DFT results

Calculations on BaPdF4 [I4/mcm] (element: F) with r²SCAN-L yield a site-averaged ¹⁹F isotropic magnetic shielding of 539 ppm and a spread in fluorine-19 nuclear shielding constants among sites of 0 ppm.

Calculations on BaPtF<sub>4</sub> [I4/mcm, no. 140] (element: F) with r²SCAN-L yield a site-averaged ¹⁹F isotropic magnetic shielding of 533 ppm and a spread in fluorine-19 nuclear shielding constants among sites of 0 ppm.